GGA-PBE gives a (100) slab of rutile germanium dioxide (space group P4_2/mnm, no. 136) (4.4 Å thick film) a conduction band minimum below the vacuum level of 5.91 eV.
RPBE predicts that a 2D form of monoclinic Mo2V2Se3Te5 (space group Pm, no. 6) (2-layer) has a calculated band gap of 0.00 eV.
GGA-PBEsol gives Ge substituting for Sn in α-Sn (space group Fd-3m) (1 in 32) a unit-cell parameter a of 6.511 Å, a doped-site bond distance d_avg, averaged over the 4 nearest neighbours of 2.684 Å and a relative change in mean atomic volume of -1.179 %.
GGA-PBE gives the (11-20) surface of AgRu (space group P-6m2) (6.7 Å film) a γ_surf of 1.18 J m⁻².
PET-MAD-S 1.6 (machine-learned potential) gives the (11-20) surface of ZrSiC2 (space group R3m) (9.9 Å film) a γ_surf of 1.19 J m⁻².
r²SCAN predicts that a neutral Cu vacancy defect (VCu) (next to 9 Cu and 3 Pt) in rhombohedral PtCu4 (space group R-3m, no. 166) (supercell of 35 atoms) has an average DOS within approximately ±0.4 eV of the Fermi level of 0.319 states/eV per atom.
PET-OMat-S (machine-learned potential) gives cubic CuNiRh4S8 (space group F-43m, no. 216) a polycrystalline transverse sound velocity of 2.287 km/s and a θD from elastic constants of 300.4 K.
In the lab, Mg0.5Zn0.5O (alloy) shows a band gap of 4.5 eV (film). PBE0@PBE gives a neutral O vacancy defect (VO) in rhombohedral MgZnO2 (space group R-3m, no. 166) (supercell of 28 atoms) a calculated largest spacing between adjacent energy levels near the Fermi level of 4.278 eV and a calculated energy of the lowest unoccupied state relative to the highest occupied state of 4.278 eV.